## tetragonal MnF2(100)/rhombohedral AgScO2(01-12) heterostructure
r2SCAN+rVV10 with HSE06 band edges results
valence band step from AgScO2 to MnF2: -0.60 eV
conduction band step from AgScO2 to MnF2: 0.69 eV

## tetragonal LaCuOSe(102)/hexagonal K3Sb(10-11) heterostructure
r2SCAN+rVV10 with HSE06 band edges results
valence band step from K3Sb to LaCuOSe: -0.75 eV
conduction band step from K3Sb to LaCuOSe: 1.01 eV